DFT results

- bare Pt(111), surface Pt atom (bonded to 9 Pt, and to Cl of the adsorbate; level with the adsorbate-free surface's top heavy atom; one of 3 alike) beside adsorbed atomic Cl, coverage 0.94 per nm²: r2SCAN on r2SCAN+rVV10 geometries Bader charge of Pt (ground state) 0.05 e, Bader charge of Pt (with the core hole, counting its charge) 0.09 e